Computed values

Compound & Symmetry & Method & Remark & K/μ & Longitudinal sound velocity [km s⁻¹] & Transverse wave speed c$_{T}$ [km s⁻¹] & Average elastic wave velocity v$_{m}$ [km s⁻¹] & Debye temperature (Θ$_{D}$) [K] & Theoretical minimum κ$_{L}$ [W/m·K] \\
\hline
Hf2ZrPd9 & P4/mmm & r2SCAN & metallic, and in good metals electrons carry most of the heat & 2.26 & 5.00 & 2.64 & 2.95 & 350 & 0.91 \\
SrCa$_{14}$La & P4/mmm & r2SCAN & metallic, and in good metals electrons carry most of the heat & 1.99 & 3.98 & 2.18 & 2.43 & 205 & 0.37 \\
NiMn2O8 & P-3 & r2SCAN+U+rVV10 & - & 1.15 & 4.04 & 2.56 & 2.82 & 356 & 0.92 \\
NaFeCl$_{4}$ & P2$_{1}$2$_{1}$2$_{1}$ & r2SCAN+U+rVV10 & - & 2.16 & 3.29 & 1.76 & 1.97 & 200 & 0.44 \\